r2SCAN run on monoclinic GeSi₂C₃ in Cm, no. 8, under biaxial strain of -1% in the (001) plane finished: strain energy per atom = 3.453 meV/atom, ⟨σ∥⟩ (tension positive) = -4.842 GPa
PBEsol run on cubic K₂NaIrH₆ in Fm3̄m, no. 225, under biaxial strain of +1.6% in the (110) plane finished: strain energy per atom = 1.362 meV/atom, ⟨σ∥⟩ (tension positive) = 1.039 GPa
PBEsol run on skutterudite iridium triantimonide, under biaxial strain of -1.6% in the (111) plane finished: strain energy per atom = 8.227 meV/atom, ⟨σ∥⟩ (tension positive) = -3.368 GPa
PET-OMAD-S (machine-learned potential) run on rhombohedral cadmium carbodiimide in R3̄m, no. 166, [112̄0]–[11̄00] shear strain: +2.4% finished: strain energy per atom = 0.661 meV/atom, shearing stress = 0.667 GPa
EAM (force field) run on MgAg2Cu in I4/mmm, +1.2% biaxial strain in the (110) plane finished: strain energy per atom = 2.325 meV/atom, ⟨σ∥⟩ (tension positive) = 1.791 GPa
PBEsol run on zinc-blende magnesium selenide in F4̄3m, no. 216, under biaxial strain of -2.4% in the (111) plane finished: strain energy per atom = 8.039 meV/atom, ⟨σ∥⟩ (tension positive) = -2.073 GPa
r2SCAN+D3(BJ) run on orthorhombic KLiO in Cmce, no. 64, [100]–[010] shear strain: +2.25% finished: strain energy per atom = 0.176 meV/atom, shearing stress = 0.164 GPa
PBEsol run on hexagonal CsAcSe₂ in P6₃/mmc, no. 194, under biaxial strain of +1.6% in the (112̄0) plane finished: strain energy per atom = 3.384 meV/atom, ⟨σ∥⟩ (tension positive) = 0.901 GPa
r2SCAN+D3(BJ) run on trigonal HfPt₃S₈ in P3̄m1, no. 164, under biaxial strain of -1.5% in the (0001) plane finished: strain energy per atom = 5.959 meV/atom, ⟨σ∥⟩ (tension positive) = -3.283 GPa
PET-OMat-S (machine-learned potential) run on trigonal ZrHfNbN₃ in P3m1, no. 156, under biaxial strain of -1.5% in the (0001) plane finished: strain energy per atom = 5.046 meV/atom, ⟨σ∥⟩ (tension positive) = -4.560 GPa
EAM (force field) run on rhombohedral Ti₂W₃ in R3̄m, no. 166, under biaxial strain of +3% in the (0001) plane finished: strain energy per atom = 36.62 meV/atom, ⟨σ∥⟩ (tension positive) = 11.38 GPa
SevenNet-0 (machine-learned potential) run on tetragonal PdAuAgIn in I4̄m2, no. 119, under biaxial strain of -3.6% in the (100) plane finished: strain energy per atom = 13.14 meV/atom, ⟨σ∥⟩ (tension positive) = -3.549 GPa